{"compound": "unmodified platinum (111)", "system": "ordered monolayer of the phosphonic acid C6H6F9O3P (R-PO(OH)2 → RPO3H* + ½ H2, R = 1H,1H,2H,2H-perfluorohexyl), packing density 3.75 molecules/nm², 1 per supercell", "method": "rev-vdW-DF2", "N_gauche in the tails [per cell]": 0, "average number of bonds between adsorbate and surface, Nb [per molecule]": 2, "mean bond length between adsorbate O and surface Pt [Å]": 2.17}
{"compound": "rutile TiO2, clean (110) surface", "system": "ordered monolayer of the phosphonic acid C6H6F9O3P (R-PO(OH)2 → RPO3H* + H*, R = 1H,1H,2H,2H-perfluorohexyl, H* on a surface anion), packing density 3.49 molecules/nm², 2 per supercell", "method": "rev-vdW-DF2", "remark": "sensitive to the slab's thickness; protons moved, so the layer isn't quite the equation's product", "N_gauche in the tails [per cell]": 0, "average number of bonds between adsorbate and surface, Nb [per molecule]": 1.5, "mean bond length between adsorbate O and surface Ti [Å]": 2.07}
{"compound": "bare tetragonal SrTiO3(001), TiO2-ended", "system": "ordered monolayer of the thiol C4H10S (R-SH → RS* + H*, R = butyl, H* on a surface anion), packing density 3.3 molecules/nm², 1 per supercell", "method": "rev-vdW-DF2", "N_gauche in the tails [per cell]": 0, "average number of bonds between adsorbate and surface, Nb [per molecule]": 1, "bond length between the molecule's anchoring S atom and the substrate Ti [Å]": 2.34}
{"compound": "bare Ni(111)", "system": "ordered monolayer of the carboxylic acid C13H23F3O2 (R-COOH → RCOO* + ½ H2, R = 12,12,12-trifluorododecyl), 3.85 molecules per nm², 1 per cell", "method": "rev-vdW-DF2", "N_gauche in the tails [per cell]": 0, "average number of bonds between adsorbate and surface, Nb [per molecule]": 2, "mean bond length between adsorbate O and surface Ni [Å]": 1.94}